Calculated properties

compound & symmetry & method & shear modulus G [GPa] & Young's modulus (Y) [GPa] \\
\hline
RuPtSb6 & C2/m & r²SCAN+rVV10 & 62 & 154 \\
Zn4OS3 & P-43m & DFT (r2SCAN) & 37 & 97 \\
MgLa$_2$S$_3$ & P$\bar{3}$m1, #164 & r²SCAN+rVV10 & 41 & 105 \\
Mo$_3$Hg$_8$O$_{13}$ & P$\bar{1}$, #2 & r²SCAN+rVV10 & 14 & 39 \\
copper(II) metaborate & P4$_{2}$/mnm, No. 136 & r²SCAN+U & 83 & 221 \\
SrCsAsSe$_4$ & P2$_1$2$_1$2$_1$, #19 & r²SCAN+rVV10 & 9 & 23 \\
La2Mg & I4/mmm & DFT (r2SCAN) & 20 & 48 \\
Bi$_3$Al$_2$GaInAs & Cm, #8 & DFT (r2SCAN) & 25 & 65 \\